We ran PBE+U on HfZrTi<sub>2</sub>O<sub>8</sub> (space group No. 6) (biaxially strained by +0.8% in the (001) plane) (remark: doubtful) and found that its harmonic mean of the directional hole effective masses is 2.622 mₑ.
We ran r²SCAN on Sn<sub>3</sub>SiO<sub>8</sub> (space group No. 71) and found that its unit cell dimension a is 6.151 angstrom, its lattice parameter b is 6.546 angstrom, its c is 6.565 angstrom, its theoretical density is 6.435 g/cm³ and its nearest-neighbor distance averaged over all atoms is 1.901 angstrom.